Calculations on a film, in (10-10) orientation, of CrAg2O2 (thickness ≈ 10 Å, Cu substituted for the outermost Ag) with r²SCAN yield a work function of 4.61 eV.